Computed values

According to TASK, stannite Cu2HgGeS4 [I-42m] has an optical absorption threshold at 10 per micron of 1.914 eV, a reflectivity R(λ = 589 nm) of 28.58 %, a n(589 nm) of 3.097, a 589 nm extinction coefficient of 0.748, a n(193 nm) of 2.269 and a 193 nm extinction coefficient of 1.358.